First-principles data

Calculations on the Hf-Au compound HfAu (P4/nmm, #129) with hybrid DFT (HSE06) yield an energy of formation of -0.6 eV/atom.
With vdW-DF3-opt1, we obtain for the V-W compound V4W (I4/m, #87) a density of states within about 0.2 eV of the Fermi level of 1.400 states/eV per atom.
With DFT (PBEsol), we obtain for Ca3PIBr2 (P4/mmm) a hole mass (harmonic mean over directions) of 0.352 m_e, a shear modulus (Hill average) of 23.99 GPa, a Young's modulus (Hill average) of 59.42 GPa, an elastic constant C11 of 86.98 GPa and an elastic constant C12 of 9.88 GPa.
With DFT (r2SCAN), we obtain for Br3Cl3Cs2Te (Cm, #8) a lowest optical phonon at the zone centre (negative if imaginary) of 28.17 cm⁻¹, a mean electronic relative permittivity of 3.405 and a long-wavelength refractive index (mean over directions) of 1.845.
With revPBE0, we obtain for BeHgCdTe3 (beryllium mercury cadmium telluride) (Imm2, #44) a volume of 31 Å³/atom.
With MACE-MPA-0 (machine-learned potential), we obtain for Na2TlInBr4 (sodium thallium indium bromide) (P2/m, #10) (+1.5% strain applied along the [100] axis) an energy relative to the unstrained cell of 0.334 meV/atom and a uniaxial stress, positive in tension of 0.218 GPa.
With vdW-DF-cx, we obtain for BaAgGe3 (Fmm2) a density of states within about 0.4 eV of the Fermi level of 0.297 states/eV per atom.
Calculations on ordered GaP0.75Sb0.25 (P-43m, #215) with hybrid DFT (HSE06) yield a computed smallest direct gap of 1.103 eV.